Simulation summary

We ran DD-PBE0 on HSE06 geometries on a defect pair of the gallium self-interstitial and nitrogen substituting for oxygen in β-gallium oxide (charge +1, spin 1/2, on the O site with 3 Ga at a mean 1.87 Å, about Cs symmetry, nucleus: Ga with 4 O at 1.85 to 2.14 Å and 1 Ga at 2.52 Å, part of the defect, 2.52 Å from the atom with the most spin) (remark: this charge is never the stable one; the isotropic part lacks core polarization) and found that its ⁶⁹Ga isotropic hyperfine coupling is 1185 MHz and its ⁶⁹Ga anisotropic hyperfine parameter b (A∥ = a + 2b) is 56.4 MHz. When Mn on Ga's site next to Sn on Ga's site in wurtzite GaN (space group P63mc) (charge +1, spin 2, about C1 symmetry, nucleus: Ga with 4 N at 1.94 to 1.96 Å, 3.16 Å from the atom with the most spin) is calculated with r²SCAN on HSE06 geometries (remark: the isotropic part lacks core polarization; in a test radical the isotropic part was over 25% off the all-electron value), the ⁶⁹Ga isotropic hyperfine coupling is 20.0 MHz and the ⁶⁹Ga anisotropic hyperfine parameter b (A∥ = a + 2b) is 1.28 MHz.